DFT results

Q: What does HSE06 on r2SCAN geometries give for a Ga atom (bonded to 4 O; 3.23 Å from the defect) at an O vacancy (charge +2; the missing O was bonded to 2 In, 1 Ga and 1 Zn; nearest metals Ga at 2.1 Å, Zn at 2.4 Å, In at 2.4 Å, In at 2.6 Å and Ga at 3.2 Å) in a-In–Ga–Zn–O with cation ratio In:Ga:Zn = 2:1:2 (remark: such values missed their lab check; a learned potential made the glass)?
A: The ⁷¹Ga quadrupole coupling constant (C_Q) is -24.7 MHz.

Q: What does PBE0-D3(BJ) on r2SCAN+rVV10 geometries give for one H2O molecule in hydrogenated amorphous silicon carbide (SiC:H) with 42% H (modelled as Si40C44H60) (at one cell's lowest site, centred 2.52 Å from the nearest atom of the undisturbed glass, closest contact H to H 1.72 Å) (remark: not checked against measurements; the glass is a bond-switching model)?
A: The solution energy E<sub>sol</sub> (gas-phase reference, negative = bound) is -0.38 eV.

Task: estimate the HSE06 ΔSCF on r2SCAN+rVV10 geometries result for a C atom (in C2F3O2; bonded to 2 O and C) of reacted CF3COOH (split into C2F3O2 (on Hf) and H (on O)) on hydroxylated monoclinic HfO2(-111), with 2.3 terminal OH and 2.3 bridging OH per nm² (coverage 0.76 per nm²) (remark: its lab check passed, but had no case like this; other products may be lower; less sure, as electrons probably drifted into a level that the hole pulls down).
Answer: C 1s XPS binding energy referred to the vacuum level of the surface before adsorption and calibrated to a single measured peak 294.68 eV

Q: What does rev-vdW-DF2 give for Ga in place of one Pd atom 1.9 Å below the Pd(100) surface (remark: this method missed its lab check on pure metals)?
A: The E<sub>subst</sub> for Ga replacing Pd, with μ(Ga) = E(GaH<sub>3</sub>, gas) − (3/2)E(H<sub>2</sub>, gas) and μ(Pd) = E(solid Pd) per atom is -3.65 eV and the impurity segregation energy, E(this site) − E(same site type 3.9 Å deep) is -0.06 eV.